DFT results

ISe₄Te (space group C2/m, #12) by vdW-DF-cx => mass density 5.79 g cm⁻³, energy above the convex hull of competing phases 141 meV atom⁻¹, total density of states (TDOS) at EF 0.45 per eV per atom
InNTiZr (space group P6₃mc, #186) by r2SCAN meta-GGA => mass density 7.01 g cm⁻³, energy above the convex hull of competing phases 29 meV atom⁻¹, cohesion energy 5.58 eV per atom, total density of states (TDOS) at EF 0.46 per eV per atom
PbGa2O4 (space group Ama2) by r2SCAN meta-GGA => mass density 6.43 g cm⁻³, energy above the convex hull of competing phases 1 meV atom⁻¹, cohesion energy 4.68 eV per atom
Ba₃Pd₆Tl₅ (space group Immm, #71) by r2SCAN meta-GGA => mass density 9.92 g cm⁻³, energy above the convex hull of competing phases 6 meV atom⁻¹, cohesion energy 3.44 eV per atom, total density of states (TDOS) at EF 0.49 per eV per atom
InPt₂Y₂ (space group P4/mbm, #127) by r2SCAN meta-GGA => mass density 10.31 g cm⁻³, cohesion energy 5.58 eV per atom, total density of states (TDOS) at EF 0.57 per eV per atom
LiLuSe₂ (space group R-3m, #166) by r2SCAN meta-GGA => mass density 6.36 g cm⁻³, energy above the convex hull of competing phases -60 meV atom⁻¹, cohesion energy 4.65 eV per atom
La₄Nb₃O₁₆V (space group P-4, #81) by r2SCAN+rVV10 => mass density 5.70 g cm⁻³, energy above the convex hull of competing phases 10 meV atom⁻¹, cohesion energy 7.08 eV per atom
As₄Ga₄SZn (space group R3m, #160) by r2SCAN+rVV10 => mass density 5.11 g cm⁻³, energy above the convex hull of competing phases 24 meV atom⁻¹, cohesion energy 3.44 eV per atom